Computed values

According to r2SCAN, quasi-harmonic to first order, Ru2MgSc3 (P4/mmm, no. 123) has a mean linear thermal expansion coefficient at 300 K from r2SCAN of 9.6 10⁻⁶/K, a r2SCAN average linear TEC in the range 300–1000 K of 10.1 10⁻⁶/K, a r2SCAN-calculated mean Grüneisen constant at 300 K of 1.08 and a thermal pressure coefficient αK_T at 300 K calculated with r²SCAN of 2.24 MPa/K. According to r2SCAN+rVV10, quasi-harmonic to first order, BiZrCa (P4/nmm, no. 129) has a mean linear thermal expansion coefficient at 300 K from r2SCAN of 11.2 10⁻⁶/K, a r2SCAN average linear TEC in the range 300–1000 K of 11.6 10⁻⁶/K, a r2SCAN-calculated mean Grüneisen constant at 300 K of 1.37 and a thermal pressure coefficient αK_T at 300 K calculated with r²SCAN of 1.98 MPa/K. At the r2SCAN+rVV10, quasi-harmonic to first order level, BiY5Te5 (C2/m, no. 12) shows a mean linear thermal expansion coefficient at 300 K from r2SCAN of 10.8 10⁻⁶/K, a r2SCAN average linear TEC in the range 300–1000 K of 11.2 10⁻⁶/K, a r2SCAN-calculated mean Grüneisen constant at 300 K of 1.30 and a thermal pressure coefficient αK_T at 300 K calculated with r²SCAN of 1.67 MPa/K. At the r2SCAN, quasi-harmonic to first order level, V2TiC2 (Immm, no. 71) shows a mean linear thermal expansion coefficient at 300 K from r2SCAN of 4.9 10⁻⁶/K, a r2SCAN average linear TEC in the range 300–1000 K of 6.4 10⁻⁶/K, a r2SCAN-calculated mean Grüneisen constant at 300 K of 1.12 and a thermal pressure coefficient αK_T at 300 K calculated with r²SCAN of 2.98 MPa/K. At the r2SCAN, quasi-harmonic to first order level, Nb2MgO6 (Pbcn, no. 60) shows a mean linear thermal expansion coefficient at 300 K from r2SCAN of 6.3 10⁻⁶/K, a r2SCAN average linear TEC in the range 300–1000 K of 7.7 10⁻⁶/K, a r2SCAN-calculated mean Grüneisen constant at 300 K of 1.02 and a thermal pressure coefficient αK_T at 300 K calculated with r²SCAN of 2.73 MPa/K. According to r2SCAN+rVV10, quasi-harmonic to first order, Ga2Ni3Ca (P6/mmm, no. 191) has a mean linear thermal expansion coefficient at 300 K from r2SCAN of 12.0 10⁻⁶/K, a r2SCAN average linear TEC in the range 300–1000 K of 12.7 10⁻⁶/K, a r2SCAN-calculated mean Grüneisen constant at 300 K of 1.61 and a thermal pressure coefficient αK_T at 300 K calculated with r²SCAN of 4.28 MPa/K. At the r2SCAN+rVV10, quasi-harmonic to first order level, rock salt YS shows a mean linear thermal expansion coefficient at 300 K from r2SCAN of 11.0 10⁻⁶/K, a r2SCAN average linear TEC in the range 300–1000 K of 11.8 10⁻⁶/K, a r2SCAN-calculated mean Grüneisen constant at 300 K of 1.80 and a thermal pressure coefficient αK_T at 300 K calculated with r²SCAN of 3.30 MPa/K. According to r2SCAN, quasi-harmonic to first order, TiZr2C3 (P-3m1, no. 164) has a mean linear thermal expansion coefficient at 300 K from r2SCAN of 6.3 10⁻⁶/K, a r2SCAN average linear TEC in the range 300–1000 K of 7.5 10⁻⁶/K, a r2SCAN-calculated mean Grüneisen constant at 300 K of 1.72 and a thermal pressure coefficient αK_T at 300 K calculated with r²SCAN of 4.37 MPa/K.